Calculated properties

| Formula | Symmetry | Theory | Calculated widest gap near the Fermi level [eV] | Calculated gap between filled and empty levels [eV] |
|---|---|---|---|---|
| monoclinic Sn3Ge2SiN8 | Cm, monoclinic | HSE12 | 2.373 | 2.373 |